Q: What does HSE06 give for tetragonal MnCo₃Ga₄ (space group P4/mmm) (+3% uniaxial strain along [001])?
A: The average volume per atom is 13.1 A^3/atom.